GdBi₃₁O₁₆Se₃₂ [P1] was studied in r²SCAN+rVV10, where its bulk modulus equals 54 GPa.
Within DFT (r2SCAN), Cd₂GeAs₄ [Pnma] is found to have a bulk modulus of 50 GPa.
Within DFT (r2SCAN), OsGe [P2₁3] is found to have a bulk modulus of 196 GPa.
Within DFT (r2SCAN), NdPmF₆ [P321] is found to have a bulk modulus of 127 GPa.
Within DFT (r2SCAN), AlTiN₂ [R3̄m] is found to have a bulk modulus of 281 GPa.
eulytite (Bi₄Si₃O₁₂) was studied in r²SCAN+rVV10, where its bulk modulus equals 73 GPa.
K₂SrAl₄Si₄ [I4/mmm] was studied in r²SCAN+rVV10, where its bulk modulus equals 37 GPa.
Within DFT (r2SCAN), Be₄ZrN₄ [P2/c] is found to have a bulk modulus of 210 GPa.